Calculated properties

Task: estimate the r2SCAN with half a core hole result for an O atom (of a hydroxyl; neighbours Zn at 2.01 Å (which has 4 O), In at 2.28 Å (6 O), In at 2.30 Å (5 O); H at 0.987 Å; 0.99 Å from the defect) at interstitial H (charge +1; as a hydroxyl; nearest metals Zn at 2.4 Å, In at 2.6 Å, In at 2.7 Å, Zn at 2.9 Å and Zn at 3.0 Å) in amorphous InGaZnO4 generated with a cooling rate of 3 K/ps (remark: such values missed their lab check; a learned potential made the glass).
Answer: defect-induced shift of the same atom's O K-edge onset 2.07 eV and shift of the intensity-weighted mean energy of the O K-edge absorption vs. the same atom with the defect absent 1.44 eV